Simulation summary

## monoclinic HfO2 (P21/c), Ba on Hf's site next to Ta on Hf's site, net spin 1 μB at charge 0 and 0 μB at charge -1, in a metastable form at charge -1
r2SCAN + one-dimensional multiphonon theory with HSE06 coupling results
remark: one charge is never the lowest (negative U); such values missed their lab check badly, and real capture can be far faster
σ<sub>n</sub>(T = 300 K) for direct multiphonon capture of an electron at a defect of charge 0: 2e-24 cm²